LaAgAu2 (space group I4/mmm, No. 139) by DFT (LDA) → energy of formation -0.5 eV/atom
lanthanum aluminate (space group P2_1/m, No. 11) by SCAN (remark: doubtful: it includes the strain energy of another functional's geometry) → energy of formation -3.6 eV/atom; vs measured: La2Al2O6 (R-3c): formation enthalpy = -3588 kJ/mol (298 K)
Na2TiO3 (space group C2/c, No. 15) by r2SCAN+D3(BJ) → static permittivity 9
V3Cu (space group Cmmm, No. 65), at 10 GPa by PBEsol+DMFT → largest lasting moment of a d shell in the paramagnet 0.188 μB, largest instantaneous moment of a d shell 1.891 μB, mass enhancement of the quasiparticles 1.236
Na2CdSTe (space group P3m1) by DD-r2SCANH → calculated band gap 2.8 eV
ScInAu2O6 (space group P2/m, No. 10) by DFT-r2SCAN → lowest optical phonon at the zone centre (negative if imaginary) 76.44 cm⁻¹
Ni3Ga2Zn (space group P-3m1, No. 164) by DFT-HSE06 → lowest optical phonon at the zone centre (negative if imaginary) 107.6 cm⁻¹
BaCaZnS3 (space group Cmcm, No. 63) by DFT-PBEsol → energy of formation -1.7 eV/atom